Computed values

| Compound | Case | Method | Remark | ΔE_rem (minimum over sites found, any ligands supplied by the surface) [eV] |
|---|---|---|---|---|
| Mo(110) + 4.8 F/nm² (adsorbed on the bare surface) | removal of one surface atom as MoF4(g), A = 0.84 nm² per surface cell | rev-vdW-DF2//r2SCAN+rVV10 | not checked against measurements; an upper bound | 7.28 |
| fluorinated monoclinic ZrO₂(001) with 7.5 bridging F/nm², after adsorption of 7.5 HF/nm² | removal of one surface atom as ZrF4(g), A = 1.07 nm² per surface cell | rev-vdW-DF2//r2SCAN+rVV10 | not checked against measurements; a rebuilt layer, which a real surface needn't reach; an upper bound | 3.65 |
| Si(100)(2×1)-H (one H atop each dimer atom) with 5.1 Cl per nm² substituted for H | removal of one surface atom as SiCl4(g), A = 1.18 nm² per surface cell | r2SCAN+rVV10 | not checked against measurements; an upper bound | 5.98 |
| initially bare InP(110), after adsorbing 10.9 H per nm² | removal of one surface atom as InH3(g), 1.47 nm² cell | RPBE//r2SCAN+rVV10 | not checked against measurements; a rebuilt layer, which a real surface needn't reach; an upper bound | 2.33 |
| W(110) + 14.2 Cl/nm² (adsorbed on the bare surface) | removal of one surface atom as WCl4(g), A = 0.85 nm² per surface cell | r2SCAN+rVV10 | not checked against measurements; a rebuilt layer, which a real surface needn't reach; an upper bound | 0.89 |
| Cu(111) + 4.6 N/nm² (adsorbed on the bare surface) | removal of one surface atom as Cu(g), A = 0.66 nm² per surface cell | r2SCAN+rVV10 | not checked against measurements; a rebuilt layer, which a real surface needn't reach; an upper bound | 4.71 |
| hydrogen-modified NiSi(010) (initially bare, 10.6 adsorbed H/nm², Pnma indexing with b as the smallest lattice constant) | removal of one surface atom as Ni(g), A = 1.13 nm² per surface cell | RPBE//r2SCAN+rVV10 | not checked against measurements; a rebuilt layer, which a real surface needn't reach; an upper bound; the starting surface has a lower form | 4.91 |
| clean (110) surface of rutile-phase TiO₂ following HF adsorption to a coverage of 5.2 molecules/nm² | removal of one surface atom as TiF4(g), A = 1.15 nm² per surface cell | HSE06//r2SCAN+rVV10 | not checked against measurements; a rebuilt layer, which a real surface needn't reach; an upper bound; sensitive to the slab's thickness | 4.44 |
| initially bare bixbyite Y2O3(111), after adsorbing 9.3 HCl per nm² | removal of one surface atom as YCl3(g), 1.94 nm² cell | r2SCAN+rVV10 | not checked against measurements; a rebuilt layer, which a real surface needn't reach; an upper bound | 2.78 |
| formerly bare TiN(100) after exchanging 1.4 N per nm² for O at 2 O per N | removal of one surface atom as NO(g), A = 0.71 nm² per surface cell | rev-vdW-DF2//r2SCAN+rVV10 | not checked against measurements; a rebuilt layer, which a real surface needn't reach; an upper bound | 7.39 |
| initially bare bixbyite In₂O₃(111) surface after replacement of 6.8 O/nm² with Cl (2 Cl per O replaced) | removal of one surface atom as InCl3(g), A = 1.78 nm² per surface cell | r2SCAN+rVV10 | not checked against measurements; a rebuilt layer, which a real surface needn't reach; an upper bound | 1.34 |
| initially bare Al(110), after adsorbing 4.4 I per nm² | removal of one surface atom as AlI3(g), 0.90 nm² cell | rev-vdW-DF2//r2SCAN+rVV10 | not checked against measurements; an upper bound | 2.25 |
| 2×1-reconstructed Si₀.₅Ge₀.₅(100) surface, one Cl per dimer atom, after 1.6 Cl per square nanometre are replaced by F | removal of one surface atom as SiF(g), A = 1.23 nm² per surface cell | r2SCAN+rVV10 | not checked against measurements; an upper bound; one random arrangement of the alloy | 5.62 |
| initially bare Rh(111), after adsorbing 16.1 H per nm² | removal of one surface atom as Rh(g), 0.75 nm² cell | RPBE//r2SCAN+rVV10 | not checked against measurements; an upper bound; r2SCAN+rVV10's magnetism here may be an artefact | 5.90 |
| Pt(111) + 11.2 I/nm² (adsorbed on the bare surface) | removal of one surface atom as PtI3(g), A = 0.80 nm² per surface cell | RPBE//r2SCAN+rVV10 | not checked against measurements; a rebuilt layer, which a real surface needn't reach; an upper bound | 1.01 |
| HF/GaN(101̄0) (3.0 molecules nm⁻² adsorbed on the clean surface) | removal of one surface atom as NH3(g), A = 0.99 nm² per surface cell | RPBE//r2SCAN+rVV10 | not checked against measurements; an upper bound | 4.75 |
| initially clean amorphous Al₂O₃ after adsorption of 5.4 HCl/nm² | removal of one surface atom as AlCl3(g), A = 1.11 nm² per surface cell | rev-vdW-DF2//r2SCAN+rVV10 | not checked against measurements; a rebuilt layer, which a real surface needn't reach; an upper bound; one patch of a glass that a learned potential made | 2.67 |
| initially clean amorphous HfO₂ after adsorption of 5.0 HBr/nm² | removal of one surface atom as H2O(g), A = 1.20 nm² per surface cell | RPBE//r2SCAN+rVV10 | not checked against measurements; a rebuilt layer, which a real surface needn't reach; an upper bound; one patch of a glass that a learned potential made | 0.36 |
| initially bare rutile SnO2(110), after adsorbing 3.1 HCl per nm² | removal of one surface atom as SnCl4(g), 1.29 nm² cell | RPBE//r2SCAN+rVV10 | not checked against measurements; an upper bound; sensitive to the slab's thickness | 3.91 |
| 4H-SiC(0001), with one H on each top Si atom, after adsorbing 12.2 H per nm² | removal of one surface atom as SiH4(g), A = 0.98 nm² per surface cell | r2SCAN+rVV10 | not checked against measurements; a rebuilt layer, which a real surface needn't reach; an upper bound; on the hexagonally stacked one of this polytype's two terraces | 2.70 |
| Ge(100) slab with H surface coverage of 6.3 atoms per square nanometre, built from the bare p(2×2) surface with buckled dimers | removal of one surface atom as GeH2(g), A = 1.28 nm² per surface cell | RPBE//r2SCAN+rVV10 | not checked against measurements; an upper bound | 3.72 |
| Ru(0001) + 7.9 Br/nm² (adsorbed on the bare surface) | removal of one surface atom as RuBr4(g), A = 0.76 nm² per surface cell | r2SCAN+rVV10 | not checked against measurements; an upper bound | 8.70 |
| initially clean amorphous InGaZnO₄ after adsorption of 6.0 HF/nm² | removal of one surface atom as GaF3(g), A = 1.16 nm² per surface cell | HSE06//r2SCAN+rVV10 | not checked against measurements; a rebuilt layer, which a real surface needn't reach; an upper bound; one patch of a glass that a learned potential made | 3.95 |
| rearranged form of bare β-Ga2O3(010), after replacing 2.9 O per nm² by 2 Br each | removal of one surface atom as GaBr3(g), 1.37 nm² cell | RPBE//r2SCAN+rVV10 | not checked against measurements; a rebuilt layer, which a real surface needn't reach; an upper bound | 1.60 |